Crystal  System  Functional  Remark  Intensity-weighted average harmonic wavenumber [1/cm]
H/Si0.5Ge0.5(100)-(2×1) with two H per dimer (one on each atom)  band of the rock of CH3 bonded to N (the 3rd highest in wavenumber of 3 such; 6 modes per cell) at the reacting site after the step Si-H* + Hf(NMe2)4 → Si-Hf(NMe2)3* + HNMe2, 1.2 nm² cell  rev-vdW-DF2  one random arrangement of the alloy; the product may have lower forms  1049